First-principles data

Crystal; Case; Method; Change in cation energy upon geometry optimization from the neutral structure [eV]; Energy of the optimised anion relative to the vertically formed anion [eV]
gaseous Sn(tBu)(NMe2); name: (tert-butyl)(dimethylamido)tin; ωB97M-V//ωB97X-D3(BJ); -0.43; -0.20